DFT results

V4AgGaC2 (P-6m2) by r2SCAN -> electrons per atom (filled shells, V 3d) 3.9, band centre from the Fermi level (filled shells, V 3d) -2.56 eV, electrons per atom (filled shells, Ag 4d) 9.8, band centre from the Fermi level (filled shells, Ag 4d) -5.06 eV, electrons per atom (filled shells, Ga 4s) 1.2, band centre from the Fermi level (filled shells, Ga 4s) -6.61 eV
hexagonal MgNb3Se6 (P6322) by r2SCAN -> electrons per atom (filled shells, Nb 4d) 4.2, band centre from the Fermi level (filled shells, Nb 4d) -2.59 eV, electrons per atom (filled shells, Se 4p) 4.5, band centre from the Fermi level (filled shells, Se 4p) -3.39 eV
monoclinic CuNbTe2 (P21/m) by r2SCAN -> electrons per atom (filled shells, Cu 3d) 9.8, band centre from the Fermi level (filled shells, Cu 3d) -3.09 eV, electrons per atom (filled shells, Nb 4d) 4.4, band centre from the Fermi level (filled shells, Nb 4d) -2.27 eV, electrons per atom (filled shells, Te 5s) 1.8, band centre from the Fermi level (filled shells, Te 5s) -11.90 eV
trigonal LaRhPtIn (P-3m1) by r2SCAN -> electrons per atom (filled shells, La 5d) 2.1, band centre from the Fermi level (filled shells, La 5d) -2.57 eV, electrons per atom (filled shells, La 4f) 0.2, band centre from the Fermi level (filled shells, La 4f) -1.92 eV, electrons per atom (filled shells, Rh 4d) 8.4, band centre from the Fermi level (filled shells, Rh 4d) -1.88 eV